{"compound": "Ru4RhPt4", "space_group": "#139", "method": "r2SCAN", "reflectivity at 450 nm [%]": 75, "reflectivity at 550 nm [%]": 78, "reflectivity at 633 nm [%]": 80, "reflectivity at 650 nm [%]": 80}
{"compound": "YTi4Rh5", "space_group": "#123", "method": "r2SCAN", "reflectivity at 450 nm [%]": 48, "reflectivity at 550 nm [%]": 44, "reflectivity at 633 nm [%]": 47, "reflectivity at 650 nm [%]": 48}
{"compound": "Y2Ag5Zn12", "space_group": "#166", "method": "r2SCAN", "reflectivity at 450 nm [%]": 55, "reflectivity at 550 nm [%]": 55, "reflectivity at 633 nm [%]": 64, "reflectivity at 650 nm [%]": 67}
{"compound": "LaAu2In3", "space_group": "C2/m", "method": "r2SCAN", "reflectivity at 450 nm [%]": 61, "reflectivity at 550 nm [%]": 65, "reflectivity at 633 nm [%]": 67, "reflectivity at 650 nm [%]": 67}
{"compound": "YSc3Fe", "space_group": "#221", "method": "r2SCAN", "reflectivity at 450 nm [%]": 60, "reflectivity at 550 nm [%]": 50, "reflectivity at 633 nm [%]": 49, "reflectivity at 650 nm [%]": 50}
{"compound": "Sc2PdGa", "space_group": "#123", "method": "r2SCAN", "reflectivity at 450 nm [%]": 38, "reflectivity at 550 nm [%]": 43, "reflectivity at 633 nm [%]": 47, "reflectivity at 650 nm [%]": 48}
{"compound": "YScAsTe", "space_group": "#160", "method": "r2SCAN+rVV10", "reflectivity at 450 nm [%]": 34, "reflectivity at 550 nm [%]": 32, "reflectivity at 633 nm [%]": 34, "reflectivity at 650 nm [%]": 33}
{"compound": "Y2AlSiC", "space_group": "#11", "method": "r2SCAN", "reflectivity at 450 nm [%]": 44, "reflectivity at 550 nm [%]": 43, "reflectivity at 633 nm [%]": 45, "reflectivity at 650 nm [%]": 46}
{"compound": "HfPd4Zn2Ga", "space_group": "#123", "method": "r2SCAN", "reflectivity at 450 nm [%]": 45, "reflectivity at 550 nm [%]": 40, "reflectivity at 633 nm [%]": 43, "reflectivity at 650 nm [%]": 46}
{"compound": "ScRuGa2", "space_group": "P21/m", "method": "r2SCAN", "reflectivity at 450 nm [%]": 48, "reflectivity at 550 nm [%]": 51, "reflectivity at 633 nm [%]": 54, "reflectivity at 650 nm [%]": 55}
{"compound": "La2RhGe2", "space_group": "#12", "method": "r2SCAN", "reflectivity at 450 nm [%]": 43, "reflectivity at 550 nm [%]": 44, "reflectivity at 633 nm [%]": 47, "reflectivity at 650 nm [%]": 47}
{"compound": "In2SbAs", "space_group": "#115", "method": "r2SCAN+rVV10", "reflectivity at 450 nm [%]": 37, "reflectivity at 550 nm [%]": 38, "reflectivity at 633 nm [%]": 40, "reflectivity at 650 nm [%]": 40}
{"compound": "La3Au4Zn7", "space_group": "C2/m", "method": "r2SCAN", "reflectivity at 450 nm [%]": 57, "reflectivity at 550 nm [%]": 64, "reflectivity at 633 nm [%]": 64, "reflectivity at 650 nm [%]": 64}
{"compound": "ThRu2SiC", "space_group": "Cmcm", "method": "r2SCAN", "reflectivity at 450 nm [%]": 51, "reflectivity at 550 nm [%]": 49, "reflectivity at 633 nm [%]": 49, "reflectivity at 650 nm [%]": 49}
{"compound": "dinickel boride (Ni2B)", "space_group": "#12", "method": "r2SCAN", "reflectivity at 450 nm [%]": 53, "reflectivity at 550 nm [%]": 57, "reflectivity at 633 nm [%]": 60, "reflectivity at 650 nm [%]": 61}
{"compound": "inverse Heusler Mn2NiIn", "method": "r2SCAN", "reflectivity at 450 nm [%]": 49, "reflectivity at 550 nm [%]": 41, "reflectivity at 633 nm [%]": 43, "reflectivity at 650 nm [%]": 43}